Calculated properties

Na(110) coating on Mo2C(110)
functional: r2SCAN+rVV10
work of separation W_sep: 1.43 J/m²
interfacial work of adhesion (bounded above by 2γ of the metal): 0.526 J/m²
Young's contact angle: 0 deg
interfacial spacing d: 1.95 angstrom

Ru/AlGaSb2(001)
functional: DFT (r2SCAN)
interface energy per unit area: 1.09 J/m²

Ag2GeTe3 [Imm2]
functional: r2SCAN+rVV10
E_f: -0.04 eV/atom

SiC2N4(110) [Pn-3m]/Ga2AsP(100) [P-4m2] [zincblende (110)] stack
functional: r2SCAN+rVV10 with HSE06 band edges
VBO (film − the substrate): -1.92 eV
CBO (film − the substrate): 1.88 eV

In0.25Ga0.75As/In0.4375Ga0.5625As on GaAs(001)
functional: HSE06 + spin-orbit coupling
CBO (second layer − the first layer): -0.116 eV
VBO (first layer − the second layer): -0.0488 eV
calculated bandgap of the first layer: 0.950 eV
calculated bandgap of the second layer: 0.784 eV

Mn4FeCo3 [Immm], (1 1 2) surface
functional: DFT (r2SCAN)
E_vac − EF: 4.27 eV

film of W(110) [Im-3m] on BaCu2Se2(001) [Pnma]
functional: r2SCAN+rVV10 with HSE06 band edges
remark: this method failed a lab check: a barrier's change between two metals on one substrate
ΦBn: 0.895 eV
ΦBp: 0.794 eV

amorphous Hf0.5Sc0.5O1.27N0.32 on 4H-SiC
functional: r2SCAN with hybrid band edges
remark: a learned potential made the glass; this method failed a lab check: barrier for electrons
conduction band offset (CBO, barrier for electrons): 0.222 eV

film of Tm(10-10) [P63/mmc] on CaNb2O6(100) [Pbcn]
functional: r2SCAN+rVV10
remark: this method failed a lab check: work of separation
work of separation W_sep: 1.90 J/m²

film of YNi2(110) [Fd-3m] on Ge(110) [Fd-3m]
functional: r2SCAN+rVV10
minimum interfacial distance: 2.21 angstrom
dipole-induced potential shift at the interface: -0.519 eV

film of SrF2(110) [Fm-3m] on VFeSb(110) [F-43m]
functional: r2SCAN+rVV10
work of separation W_sep: 0.823 J/m²
minimum interfacial distance: 1.99 angstrom
dipole-induced potential shift at the interface: -2.04 eV

Cmcm CaPtO3(011) on Fm-3m ScN(100)
functional: r2SCAN+rVV10
work of separation W_sep: 2.37 J/m²
minimum interfacial distance: 2.05 angstrom
dipole-induced potential shift at the interface: 1.06 eV